Computed values

We ran DFT-HSE06 on NaBaCoH6 (space group F-43m) and found that its formation energy per atom is -0.45 eV atom⁻¹.
When Cu$_{4}$P$_{3}$S$_{4}$ (space group P$\bar{1}$) (same cell size and shape as Cu$_{4}$P$_{3}$Se$_{4}$) is calculated with PBEsol+D3(BJ), the calculated E$_{g}$ (direct) is 1.172 eV.
When iodine trifluoride (IF$_{3}$) (space group P$\bar{1}$) is calculated with vdW-DF-cx, the calculated band gap is 1.61 eV.
We ran DFT-HSE06 on SnSiO3 (space group Cmcm) and found that its onset of the high-absorption region (α ≥ 10/μm) is 0.553 eV, its optical reflectance for 589 nm light is 13.00 %, its index of refraction n for 589 nm light is 0.845, its optical extinction coefficient at a wavelength of 589 nm is 0.694, its index of refraction n for 193 nm light is 2.136 and its optical extinction coefficient at a wavelength of 193 nm is 0.965.
When Ru$_{2}$NiAl$_{3}$ (space group P4/mmm) (ε_[001] = -1.6%, uniaxial) is calculated with AM05, the mean atomic volume is 12.7 A^3/atom.
We ran DFT-r2SCAN on Fe$_{6}$In$_{2}$SnPb$_{3}$ (space group Imm2) (remark: not the ground state) and found that its magnetic moment per atom is 1.25 μ_B/atom.
We ran DFT (LDA) on Sc$_{2}$TaCo (space group Imm2) and found that its density of states within about 0.2 eV of the Fermi energy is 1.016 states/eV per atom and its mean Fermi speed is 2.379 10⁵ m/s.
We ran DFT-r2SCAN on CoMo$_{2}$Si$_{2}$ (space group C2/m) and found that its formation energy per atom is -0.30 eV atom⁻¹.
When PdFeCl$_{4}$ (space group I$\bar{4}$) (ferromagnetic alignment) is calculated with DFT-PBEsol, the calculated band gap is 0.00 eV.
We ran DFT-HSE06 on CdInSbTe (space group R3m) and found that its formation energy per atom is -0.39 eV atom⁻¹.
We ran revTPSS on ordered Ta$_{0.5}$Nb$_{0.5}$N (space group P$\bar{3}$m1) and found that its formation energy per atom is -1.05 eV atom⁻¹.
When PbZrN$_{2}$ (space group I$\bar{4}$2d) is calculated with DFT-HSE06, the calculated E$_{g}$ (direct) is 1.163 eV and the directionally averaged hole effective mass (harmonic mean) is 0.643 m₀.
We ran DFT (LDA) on ordered NiGe$_{0.5}$Si$_{0.5}$ (space group Pmc2$_{1}$) (remark: doubtful) and found that its density of states within about 0.2 eV of the Fermi energy is 0.267 states/eV per atom.
When Zn₂PbSrO₂S₂ (space group P3m1) (+2.4% uniaxial deformation along [112̄0], cell otherwise fixed) is calculated with r2SCAN+rVV10, the onset of the high-absorption region (α ≥ 10/μm) is 3.359 eV, the optical reflectance for 589 nm light is 19.41 %, the index of refraction n for 589 nm light is 2.575, the optical extinction coefficient at a wavelength of 589 nm is 0.000, the index of refraction n for 193 nm light is 2.268 and the optical extinction coefficient at a wavelength of 193 nm is 1.353.
When Ta$_{4}$TiVFe$_{2}$ (space group P4/mmm) is calculated with DFT-r2SCAN, the mean atomic volume is 15.2 A^3/atom.
When VZrCN (space group R3m) is calculated with DFT-r2SCAN, the density of states within about 0.2 eV of the Fermi energy is 0.440 states/eV per atom and the mean Fermi speed is 4.073 10⁵ m/s.